r²SCAN+rVV10 gives As₂Ta₃ [I4/mmm, No. 139] a ΔEf of -0.5 eV atom⁻¹. DFT (LDA) predicts that B₈Hf₃V [P6/mmm, No. 191] has an average volume per atom of 9 Å³/atom. DFT-r2SCAN predicts that a (101) slab of B₄Os₃RhSr [I-4, No. 82] has a specific surface energy of 1.9 J/m2. HSE06, with r²SCAN's spin-orbit correction predicts that HgZnAsCl [Pna21] (wavelength: 355, thickness: 2000, diameter: 80, bias: 5, gap: HSE06, bands: semilocal) has a calculated absorber energy bandgap (Eg) in the photodiode of 2.98 eV. DFT-r2SCAN gives Zr3Nb5Cu4 [P4/mmm] a ΔEf of -0.1 eV atom⁻¹. DFT-r2SCAN gives Fe5CoB2 [Pmmn] an average volume per atom of 10 Å³/atom. DFT-r2SCAN predicts that GaMgMoTa₉ [P3c1, No. 158] has a crystal density of 14.26 g/cc, a formation energy ΔEcp relative to the most competing phases of 134 meV per atom, an atomization energy per atom of 6.80 eV atom⁻¹ and a D(EF) of 0.81 per eV per atom. DFT-HSE06 gives CaPo [Fm-3m, No. 225] a calculated bandgap of 2.1 eV.